r²SCAN gives an O atom (bonded to 2 In and 1 Zn; 3.30 Å from the defect) at an O vacancy (charge 0; the missing O was bonded to 3 In and 1 Zn; nearest metals In at 1.5 Å, In at 2.0 Å, Zn at 2.8 Å, In at 2.8 Å and In at 3.3 Å) in underdense amorphous InGaZnO4 of density 5.24 g/cm³ (remark: not checked against measurements; a learned potential made the glass; with the core hole its sign may differ) an initial-state O 1s binding energy relative to the average for oxygen in the defect-free film of -0.40 eV and an initial-state O 1s core-level binding energy shift relative to the same atom in the defect-free structure of -0.18 eV.